formula  system  theory  remark  separation between the B under attack and the departing O [Å]  r(B_attacked–F_molecule) [Å]  separation between the incoming molecule's F and the transferred H [Å]  distance between the leaving O and the transferred H [Å]
BPSG dielectric containing three boron and two phosphorus atoms per 14 silicon atoms (represented by Si₂₈B₆P₄O₇₅)  reaction B-O + HF → B-F + H-O of one molecule with one B-O bond, at one 1.37 Å bond picked for a low transition state, with the attacked B bonded to 3 O, and the leaving O to 1 B and 1 Si at an angle of 127° to the bond, in the product  r2SCAN+rVV10  the glass is a bond-switching model  2.23  1.34  3.05  0.98